First-principles data

- zincblende boron phosphide, point defect Sn_P, [defect] = 1×10²⁰ cm⁻³, q = -1, ignoring scattering from mobile carriers: r²SCAN + T-matrix and Boltzmann transport (remark: this method missed its lab check on dopants that give free carriers) mean phonon-defect scattering rate (1.5 THz) 0.35 ns⁻¹, mean phonon-defect scattering rate (2 THz) 1.4 ns⁻¹, mean phonon-defect scattering rate (3 THz) 15 ns⁻¹, mean phonon-defect scattering rate (4 THz) 290 ns⁻¹, mean phonon-defect scattering rate (6 THz) 94 ns⁻¹, mean phonon-defect scattering rate (8 THz) 88 ns⁻¹
- C (Fd-3m), Cu on C's site, neutral, 3 unpaired electrons, 1e20 defects/cm³: r²SCAN + T-matrix and Boltzmann transport (remark: this method missed its lab check; leaves out scattering by the defect's spin or reorientation) mean phonon-defect scattering rate (4 THz) 1.9 ns⁻¹, mean phonon-defect scattering rate (6 THz) 61 ns⁻¹, mean phonon-defect scattering rate (8 THz) 390 ns⁻¹, mean phonon-defect scattering rate (12 THz) 53 ns⁻¹, mean phonon-defect scattering rate (16 THz) 95 ns⁻¹, mean phonon-defect scattering rate (24 THz) 110 ns⁻¹
- wurtzite GaN (P63mc), W on Ga's site, charge +3, no free-carrier scattering, 1e20 defects/cm³: PBEsol (partly with r²SCAN force constants) + T-matrix and Boltzmann transport (remark: the same calculation in r2SCAN missed its lab check on dopants that give free carriers; the defect's scattering is probably a little low; from a small supercell, whose images affect the defect strongly) mean phonon-defect scattering rate (1 THz) 0.21 ns⁻¹, mean phonon-defect scattering rate (1.5 THz) 1.2 ns⁻¹, mean phonon-defect scattering rate (2 THz) 4.7 ns⁻¹, mean phonon-defect scattering rate (3 THz) 50 ns⁻¹, mean phonon-defect scattering rate (4 THz) 100 ns⁻¹, mean phonon-defect scattering rate (6 THz) 100 ns⁻¹
- 3C-silicon carbide (F-43m), point defect Na_Si, neutral charge state, spin moment 3 μ_B, defect density 1×10²⁰ cm⁻³: HSE06 (partly with r²SCAN force constants) + T-matrix and Boltzmann transport (remark: the same calculation in r2SCAN missed its lab check; leaves out scattering by the defect's spin or reorientation; the change in the bonds probably reaches beyond the atoms calculated; from a small supercell, whose images affect the defect strongly) mean phonon-defect scattering rate (2 THz) 0.57 ns⁻¹, mean phonon-defect scattering rate (3 THz) 3.8 ns⁻¹, mean phonon-defect scattering rate (4 THz) 26 ns⁻¹, mean phonon-defect scattering rate (6 THz) 170 ns⁻¹, mean phonon-defect scattering rate (8 THz) 120 ns⁻¹, mean phonon-defect scattering rate (12 THz) 110 ns⁻¹
- gallium phosphide (GaP), vanadium atom occupying a Ga lattice site, neutral charge state, spin moment 2 μ_B, defect density 1×10²⁰ cm⁻³: PBEsol (partly with r²SCAN force constants) + T-matrix and Boltzmann transport (remark: the same calculation in r2SCAN missed its lab check; leaves out scattering by the defect's spin or reorientation; from a small supercell, whose images affect the defect strongly) mean phonon-defect scattering rate (0.5 THz) 0.012 ns⁻¹, mean phonon-defect scattering rate (1 THz) 0.22 ns⁻¹, mean phonon-defect scattering rate (1.5 THz) 1.6 ns⁻¹, mean phonon-defect scattering rate (2 THz) 7.5 ns⁻¹, mean phonon-defect scattering rate (3 THz) 31 ns⁻¹
- indium gallium zinc oxide (ZnInGaO4) (R3m), point defect Pt_Zn, ordered cell, 1 × 10²⁰ defects per cm³, each with charge +2 and 2 unpaired electrons, no phonon scattering by free carriers: r²SCAN + T-matrix and Boltzmann transport (remark: this method missed its lab check on dopants that give free carriers; the defect's scattering is probably a little low; leaves out scattering by the defect's spin or reorientation; the real, disordered material conducts heat much less well) mean phonon-defect scattering rate (0.5 THz) 0.49 ns⁻¹, mean phonon-defect scattering rate (1 THz) 78 ns⁻¹, mean phonon-defect scattering rate (1.5 THz) 57 ns⁻¹, mean phonon-defect scattering rate (2 THz) 29 ns⁻¹, mean phonon-defect scattering rate (3 THz) 60 ns⁻¹, mean phonon-defect scattering rate (4 THz) 82 ns⁻¹
- baddeleyite-type hafnium oxide, point defect Nb_Hf, [defect] = 1×10²⁰ cm⁻³, q = +1, ignoring scattering from mobile carriers: r²SCAN + T-matrix and Boltzmann transport (remark: this method missed its lab check on dopants that give free carriers; the defect's scattering is probably a little low; the host's anharmonic force constants fit less well than usual) mean phonon-defect scattering rate (1.5 THz) 0.51 ns⁻¹, mean phonon-defect scattering rate (2 THz) 1.6 ns⁻¹, mean phonon-defect scattering rate (3 THz) 8.3 ns⁻¹, mean phonon-defect scattering rate (4 THz) 24 ns⁻¹, mean phonon-defect scattering rate (6 THz) 47 ns⁻¹, mean phonon-defect scattering rate (8 THz) 81 ns⁻¹
- alpha-alumina, point defect Mn_Al, defect conc. 1E20/cm3, q = +1, 3 unpaired e⁻, excl. free-carrier scattering: PBEsol (partly with r²SCAN force constants) + T-matrix and Boltzmann transport (remark: the same calculation in r2SCAN missed its lab check on dopants that give free carriers; the defect's scattering is probably a little low; leaves out scattering by the defect's spin or reorientation) mean phonon-defect scattering rate (2 THz) 0.17 ns⁻¹, mean phonon-defect scattering rate (3 THz) 1.0 ns⁻¹, mean phonon-defect scattering rate (4 THz) 4.0 ns⁻¹, mean phonon-defect scattering rate (6 THz) 43 ns⁻¹, mean phonon-defect scattering rate (8 THz) 62 ns⁻¹, mean phonon-defect scattering rate (12 THz) 71 ns⁻¹